DFT results

| Formula | Space group | System | Functional | Result |
|---|---|---|---|---|
| Li2Mg2O3 | P-3m1 | - | a calculation of effective masses (r²SCAN on HSE06's structure, without spin-orbit coupling) | effective hole mass m_h* along the direction of smallest mass 1.68 mₑ; maximum eigenvalue of the hole effective-mass tensor 18.47 mₑ; separation ΔE between the top valence band and the next lower band at the hole band edge 0.00 eV; minimum CB to CB+1 separation ΔE_min around the CBM 2.58 eV; smallest energy separation to the next band among states near the valence band maximum 0.00 eV |
| Nd4Cu3Sb4As4 | P-42m | - | a learned potential, quasi-harmonic to first order, on a structure that the potential relaxed and DFT didn't | average linear thermal expansion coefficient at 300 K (machine-learning potential) 13.2 ppm/°C; linear thermal expansivity α averaged over 300–1000 K with a machine-learned force field 13.5 ppm/°C; thermodynamic Grüneisen parameter at 300 K computed with a machine-learned interatomic potential 1.77; constant-volume temperature derivative of pressure at 300 K from a machine-learned force field 3.17 MPa/K; axial thermal expansivity along a at T = 300 K using a machine-learned force field 11.1 ppm/°C; MLIP-predicted axial thermal expansion coefficient α_b at 300 K 11.1 ppm/°C |
| Ni3CdInS2 | R-3m | - | GGA-PBEsol | volume per atom 15.6 Å3/atom |
| ThCu2P2 | Pnma | temperature: 300 | Boltzmann equation in PET-MAD, on a structure that the potential relaxed and DFT didn't | coherence fraction κ_C/κ_L at 300 K (MLIP, BTE) 5 %; four-phonon scattering fraction for heat-carrying phonons at 300 K (BTE, MLIP) 13 %; thermal-conductivity-weighted median phonon mean free path at 300 K from the BTE with a machine-learning interatomic potential 31.9 nm |